First-principles data

4H-SiC (P63mc), interstitial W, 4H polytype, charge +1, spin 1/2, about C3v symmetry by DD-PBE0 on HSE06 geometries => integrated spin density summed over all C sites 0.30 electrons, integrated spin density summed over all Si sites 0.19 electrons, integrated spin density summed over all W sites 0.51 electrons